Simulation summary

According to r2SCAN+rVV10, RbLuSe2(10-14) covered by Te(10-10) has an interface separation energy of 0.35 J/m2, a shortest interatomic distance across the interface of 2.95 angstrom and an interface dipole (ID) of 0.57 eV.
At the r2SCAN+rVV10 level, CaSb2O6(10-12) covered by Ar(100) shows an interface separation energy of 0.14 J/m2, a shortest interatomic distance across the interface of 3.12 angstrom and an interface dipole (ID) of -0.26 eV.
At the r2SCAN+rVV10 with HSE06 band edges level, P63/mmc Ta2AlC(0001) on Pm-3m BaSnO3(110) (remark: this method failed a lab check: a barrier's change between two metals on one substrate) shows an n-type Schottky barrier of -0.79 eV and a p-type Schottky barrier of 3.38 eV.
According to r2SCAN+rVV10 with HSE06 band edges, SnSb2Te4(0001) with a SrGa2Te4(010) overlayer has a valence band offset of SrGa2Te4 with respect to SnSb2Te4 of 0.40 eV and a conduction band offset of SrGa2Te4 with respect to SnSb2Te4 of 1.02 eV.
At the r2SCAN with HSE06 band edges level, the Pt/BP(110) contact (remark: this method failed a lab check: a barrier's change between two contacts on one III–V crystal; this method failed a lab check: a barrier's change between two nitrides or other such compounds on Si or Ge) shows an n-type Schottky barrier of 1.24 eV and a p-type Schottky barrier of 0.70 eV.
According to r2SCAN, the TiNiGa/β-Ga2O3(010) contact has an interfacial energy σ of -0.03 J/m2.
According to r2SCAN, the PdIn/InP(110) contact has an interfacial energy σ of 0.80 J/m2.
According to a dielectric-dependent hybrid + spin-orbit coupling, the CaSnxTi1−xO3 (x = 0.5)/BaxSr1−xGeO3 (x = 0.5) interface on a (001) CaSn0.5Ti0.5O3 substrate has a valence band offset of CaSn0.5Ti0.5O3 with respect to Ba0.5Sr0.5GeO3 of -0.487 eV, a calculated energy gap of CaSn0.5Ti0.5O3 of 5.315 eV and a calculated energy gap of Ba0.5Sr0.5GeO3 of 1.536 eV.
At the r2SCAN with HSE06 band edges level, the TaGe2/Ga2AsP(110) contact (remark: this method failed a lab check: a barrier's change between two contacts on one III–V crystal; this method failed a lab check: a barrier's change between two nitrides or other such compounds on Si or Ge) shows an n-type Schottky barrier of 0.79 eV and a p-type Schottky barrier of 1.01 eV.
According to r2SCAN+rVV10 with HSE06 band edges, the SrHg(111)/trigonal SiO2(10-10) contact (remark: this method failed a lab check: a barrier's change between two metals on one substrate) has an n-type Schottky barrier of 3.00 eV and a p-type Schottky barrier of 4.87 eV.
At the HSE06 + spin-orbit coupling level, the InxGa1−xAs (x = 0.9375)/AlSb interface on a (001) GaSb substrate shows a conduction band offset of AlSb with respect to In0.9375Ga0.0625As of 1.399 eV, a valence band offset of In0.9375Ga0.0625As with respect to AlSb of -0.184 eV, a calculated energy gap of In0.9375Ga0.0625As of 0.241 eV and a calculated energy gap of AlSb of 1.456 eV.
At the r2SCAN+rVV10 level, Ge2Sb2Te5(0001) covered by SrS2(100) shows an interface separation energy of 0.43 J/m2, a shortest interatomic distance across the interface of 3.27 angstrom and an interface dipole (ID) of -0.13 eV.
According to r2SCAN+rVV10, Sr2Ta2O7(010) covered by CuGaSe2(110) has an interface separation energy of 0.73 J/m2, a shortest interatomic distance across the interface of 1.97 angstrom and an interface dipole (ID) of 1.26 eV.
At the r2SCAN+rVV10 level, the Y(0001)/TiSi-terminated Ti5Si3(10−11) (Mn5Si3 structure) interface shows a work of interfacial separation per unit area of 2.97 J/m2, a work of adhesion (capped at twice the metal surface energy) of 2.42 J/m2, a wetting angle of 0 degrees and an interface spacing of 1.81 angstrom.
According to r2SCAN, crystalline Ta3ScN4 deposited on a-ZrO2, interfacial oxygen 4.5 nm⁻² (remark: a learned potential made the glass; this method failed its lab check) has an effective metal work function of 4.229 eV.
According to r2SCAN, a-SiO2/largely crystalline HfO2 with a mixed BO_x–BiO_x layer (50% B, 50% Bi) (remark: a learned potential made the glass) has a gate threshold voltage shift of -0.601 V, a Δt (thickness added to the stack) of 2.643 angstrom and a (E − E_crystalline oxide) per cation of -0.207 eV.